Calculations on RbCe(CO3)2 [C2/c, monoclinic] with r2SCAN+U shifted to the HSE06 gap yield a refractive index at long wavelengths of 1.61, an electronic permittivity of 2.59, a refractive index at 589 nm of 1.62, a birefringence at long wavelengths of 0.104, a birefringence at 589 nm of 0.108 and a Abbe number of 67. With r2SCAN+rVV10 shifted to the HSE06 gap, we obtain for (N2)(AsF5) [P1, triclinic] a refractive index at long wavelengths of 1.37, an electronic permittivity of 1.89, a refractive index at 589 nm of 1.38, a birefringence at long wavelengths of 0.078, a birefringence at 589 nm of 0.080 and a Abbe number of 86. Calculations on RaCl2 (radium chloride) [Fm-3m, cubic] with r2SCAN+rVV10 shifted to the HSE06 gap yield a refractive index at long wavelengths of 1.69, an electronic permittivity of 2.86, a refractive index at 589 nm of 1.71, a Abbe number of 49, an onset of direct absorption at 1 per μm of 6.59 eV and a calculated onset above band gap of 0.07 eV. With r2SCAN shifted to the HSE06 gap + SOC, we obtain for Y3BiS6 [P2_1/m, monoclinic] a refractive index at long wavelengths of 2.78, an electronic permittivity of 7.71, a refractive index at 589 nm of 3.22, a birefringence at long wavelengths of 0.080, a birefringence at 589 nm of 0.180 and an onset of direct absorption at 1 per μm of 2.14 eV.